First-principles data

We ran DFT-r2SCAN on the point defect Cu_N in cubic TiN [Fm-3m, cubic] (remark: not checked against measurements) and found that its solution energy of Cu relative to bulk Cu and N2 is 6.52 eV. When cubic Cs [Im-3m, cubic] (geometry optimized at the r²SCAN level) is calculated with LAK, the ρλ at constant λ is 31.4 ×10⁻¹⁶ Ω m². We ran rev-vdW-DF2 on Ti(CH3)Cp2 adsorbed on Si-terminated C49-TiSi2(021) (axes a < c < b) (remark: this method missed its lab check; some starts fell apart, so it may be short-lived) and found that its formation energy referenced to solid Ti and gas-phase CH4 and H2 is 9.83 eV. When an In atom (with a share of the trapped electrons; neighbours O at 2.10, 2.13 and 2.23 Å; nearest metal Zn at 2.61 Å; 4.19 Å from the defect) at an O vacancy holding one H (charge -1; as H on metal; the missing O was bonded to 3 In and 1 Zn; nearest metals In at 2.2 Å, In at 2.2 Å, Zn at 2.3 Å, In at 2.3 Å and Ga at 3.2 Å) in amorphous In-Ga-Zn oxide (In:Ga:Zn = 4:2:3) is calculated with LAK ΔSCF on r2SCAN geometries (remark: not checked against measurements; a learned potential made the glass; it may ionize in a larger cell; metals trap two of the electrons, and in HSE06 such forms are almost never as stable as charge +1; without the cell's charged background, about 0.2 eV higher per unit of positive charge), the In 3d core-level binding energy shift relative to the In average in the defect-free film is -0.83 eV. We ran HSE06 on r2SCAN geometries on an O atom (bonded to 2 In, 1 Ga and 1 Zn; 2.71 Å from the defect) at an O vacancy holding one H (charge -1; as H on metal; the missing O was bonded to 1 In, 1 Ga and 1 Zn; nearest metals Zn at 2.0 Å, In at 2.1 Å, Ga at 2.2 Å, Ga at 2.6 Å and Ga at 2.9 Å) in amorphous InGaZnO4 (remark: such values missed their lab check; a learned potential made the glass; it may ionize in a larger cell; metals trap two of the electrons, and in HSE06 such forms are almost never as stable as charge +1) and found that its ¹⁷O C_Q is -1.88 MHz. We ran harmonic transition-state theory on rev-vdW-DF2 on the reaction CH2CH* → CH2* + CH* on Si-terminated IrSi(011) (axes b < a < c) (remark: this method missed its lab check on barriers) and found that its log10(k_f/s⁻¹) at 200 °C is -2.5, its log10(k_f/s⁻¹) at 300 °C is 0.2, its log10(k_f/s⁻¹) at 400 °C is 2.1 and its log10 k_b (s⁻¹ per site, unit coverages) at 300 °C is 7.1. We ran RPBE//rev-vdW-DF2 on an adsorbed NH layer on Sc/Si-terminated ScSi(010) (lattice constants c < a < b) (A = 1.16 nm²) (remark: not checked against measurements; the surface itself rearranges) and found that its adsorbate formation energy averaged over the layer, 8.6 nm⁻², with chemical potentials set by NH3(g) and H2(g) is -0.12 eV and its adsorbate formation energy averaged over the layer, 10.3 nm⁻², with chemical potentials set by NH3(g) and H2(g) is -0.13 eV. When an intermediate in the gas-phase exchange of ligands between RhCl(PF3)2 and AlI3 to give RhI(PF3)2 and AlClI2 (singlet state, after bond formation but before bond cleavage) is calculated with ωB97X-D3(BJ), the entropy change from the isolated reactants at 298 K and 1 bar is -187.7 J/(mol K), the bond length d_Rh–Al of the additional bond between the two reacting species is 2.86 angstrom, the MBO of the extra Rh–Al bond between the two reactants is 0.13, the bond length d_Rh–I of the additional bond between the two reacting species is 3.18 angstrom, the MBO of the extra Rh–I bond between the two reactants is 0.23 and the net Hirshfeld charge on the first reactant moiety is 0.06 e. We ran ωB97M-V/C-PCM//B3LYP-D4 on HF + SiF(NH2)3 → NH3 + SiF2(NH2)2 (in water) (1 M in pure H2O, no dissociation, no explicit solvent waters) (remark: checked against only a few measurements) and found that its change in Gibbs energy on reaction at 25 °C is -86.8 kJ/mol. We ran DFT-PBEsol on wurtzite Al0.67Sc0.33N doped with 16.7% Y on the cation sites ((0001) film, 0% biaxial strain, one Al24Sc16Y8N48 SQS, single-domain) (remark: the same calculation in r2SCAN+rVV10 missed its lab check) and found that its piezoelectric charge constant d33,f of a clamped film, perpendicular to the film plane is 21.83 pm/V. When the point defect As_O in monoclinic Ga2O3 (at the O site with 4 Ga neighbors (average distance 2.01 Å), spin moment 1 μB in the +4 charge state and 0 μB in the +3 charge state) is calculated with HISS (remark: it has rearranged away from the named sites; one charge is never the lowest (negative U); an unsure charge correction), the mass-weighted displacement ΔQ between charge states +4 and +3 is 6.72 amu^½ Å and the largest atom displacement on changing charge state, +4/+3 is 0.70 angstrom. When a surface Si atom (bonded to 3 N, and to Ru of the adsorbate; 0.1 Å below the adsorbate-free surface's top heavy atom) beside intact adsorbed RuCp2 on clean β-Si3N4(0001) slab (surface concentration Γ = 0.67 nm⁻²) is calculated with r2SCAN ΔSCF on r2SCAN+rVV10 geometries (remark: its lab check passed, but had no case like this; the surface is metastable, as it has a lower form; partly dissociated, with a bond stretched by over 18%), the Si 2p3/2 XPS binding energy referred to the vacuum level of the surface before adsorption and calibrated to a single measured peak is 107.04 eV, the Si 2p3/2 relative binding energy (substrate line set to zero) is 0.23 eV, the Si 2p3/2 BE shift from the substrate line (initial-state part only) is 0.75 eV and the Si 2p3/2 core-level shift from the substrate line (final-state part only) is -0.52 eV. When the reaction Mo(CO)* → Mo* + CO* on Si-terminated hexagonal MoSi2(10-11) is calculated with harmonic transition-state theory on optB88-vdW//rev-vdW-DF2 (remark: the same calculation in rev-vdW-DF2 missed its lab check on barriers; an earlier saddle may be higher), the log10(k_f/s⁻¹) at 200 °C is -1.2, the log10(k_f/s⁻¹) at 300 °C is 1.2, the log10(k_f/s⁻¹) at 400 °C is 2.9 and the log10 k_b (s⁻¹ per site, unit coverages) at 300 °C is 3.1. When a free-standing 0.76 nm thick (100) film of Rh [Fm-3m] (4 atomic layers, with 6.9 H atoms/nm² adsorbed in an ordered layer on the top face) is calculated with DFT-r2SCAN (remark: this method missed its lab check on elements' work functions; magnetic here, unlike the bulk, perhaps spuriously), the average work function of the top and bottom surfaces is 5.23 eV. We ran HSE06 ΔSCF on r2SCAN+rVV10 geometries on a surface O atom (bonded to Mo of the adsorbate; 2.7 Å above the adsorbate-free surface's top heavy atom) beside the adsorbed product of the step MoO2Cl* → MoO2* + Cl* (earlier: MoO2Cl2 dissociates at its bond to Cl) on bare wurtzite ZnO(10-10) (coverage 0.75 per nm²) (remark: its lab check passed, but had no case like this; the product may have lower forms) and found that its O 1s XPS binding energy referred to the vacuum level of the surface before adsorption and calibrated to a single measured peak is 535.60 eV and its O 1s relative binding energy (substrate line set to zero) is 0.23 eV. We ran B2GP-PLYP-D3(BJ)//ωB97X-D3(BJ) on the gas-phase dissociative ionization e⁻ + SnCl4(SMe2) → SnCl3(SMe2)⁺ + Cl + 2 e⁻ (remark: not checked against measurements) and found that its thermodynamic threshold energy at 0 K is 10.04 eV. We ran r2SCAN+rVV10 on the reaction CHO2* → CHO* + O* at a full inhibitor layer of HCOOH (bound by HCOOH → CHO2* + ½ H2; 7.4 per nm²) on bare W(110) surface (supercell area of 1.48 nm²) and found that its Bader atomic charge of the W atom taking part in the reaction, at the transition state is 0.41 e, its Bader atomic charge of the O atom taking part in the reaction, at the transition state is -0.89 e and its Bader atomic charge of the C atom taking part in the reaction, at the transition state is 0.58 e. When a vacancy of Zr in monoclinic ZrO2 [P21/c] (net spin 1 μB at charge -3 and 0 μB at charge -4) is calculated with DD-r2SCAN (remark: one charge is never the lowest (negative U); the carrier changes its orbital on the way; the host also self-traps holes; such barriers missed their lab check, and real ones can be far lower), the Marcus activation energy for hole capture by the defect in charge state -4 is 0.06 eV. We ran DFT (LDA) on antipolar orthorhombic (Pbca) ZrO2 doped with 6.25 cat.% Ni, charge-compensated by oxygen vacancies on 3.12% of the O sites (zero stress, one Zr30Ni2O62 special quasirandom structure (SQS)) (remark: not checked against measurements) and found that its shortest axis of the pseudocubic unit cell is 4.976 angstrom, its b_pc (a_pc ≤ b_pc ≤ c_pc) is 5.044 angstrom and its longest pseudocubic lattice parameter is 5.185 angstrom. When Cl on O's site in amorphous In-Ga-Zn oxide (In:Ga:Zn = 1:1:4) (at an O site originally bonded to Ga at 1.82 Å, Zn at 1.90 Å, Zn at 1.94 Å, Fermi level at the conduction band minimum, against ½Cl2 and ½O2) is calculated with DFT-r2SCAN (remark: a learned potential made the glass; not checked against measurements; one site in one model), the formation energy of the defect in the +1 charge state is 1.29 eV and the formation energy of the defect in the -1 charge state is 2.43 eV. When the band of the bend of SiH bonded to three Si (mixed with the Si-N stretch of NH2 bonded to Si; 7 modes per cell) at the reacting site after the step N-H* + HfCl4 → N-HfCl3* + HCl on Si(100)-(2×1) surface made up of H–Si–Si–NH2 dimers with all NH2 groups on one side of the row (simulation cell of 1.2 nm²) is calculated with r2SCAN+rVV10 (remark: not checked against measurements; this method's intensities are noisy on Si and Ge, and weak ones by twofold or more; the product may have lower forms; less sure, as it couples to atoms that were held), the IR intensity per cell with the field normal to the surface is 4.0 km/mol. We ran r2SCAN+rVV10 + spin-orbit coupling on vacancy–substitutional complex V_S–Hf_Mo in a freestanding 2H-MoS2 sheet (remark: such values missed their lab check) and found that its (+1/0) CTL above the VBM is -0.23 eV, its (+1/0) CTL below the CBM is 1.96 eV, its position of the +1/0 defect transition level relative to E_vac is -6.36 eV, its (0/−1) CTL above the VBM is 0.70 eV, its (0/−1) CTL below the CBM is 1.03 eV and its position of the 0/-1 defect transition level relative to E_vac is -5.43 eV. When dissociative electron capture by gaseous RuCl3(OH) to form the RuCl3⁻ anion and neutral OH is calculated with B2GP-PLYP-D3(BJ)//ωB97X-D3(BJ) (remark: not checked against measurements), the thermodynamic threshold energy at 0 K is -0.89 eV. When migration of the As interstitial in cubic MgO [Fm-3m, cubic] (path: the lowest for long-range travel, charge +3) is calculated with DFT-HSE06 (remark: not checked against measurements), the migration barrier is 1.93 eV, the ΔV_m (> 0 if the migration barrier rises under compression) is 4.1 Å^3, the minimum ∂E_m/∂ε_biax over orientations, (001) plane, tensile strain positive is -252 meV/%, the biaxial strain sensitivity of the activation energy for migration, (001) plane, tension positive, signed maximum over orientations is 38 meV/%, the min. dE_m/dε over orientations (uniaxial stress ∥ [110], tensile ε > 0) is -153 meV/% and the maximum strain derivative of the migration barrier over orientations, uniaxial stress along [110] (tensile strain positive) is 18 meV/%.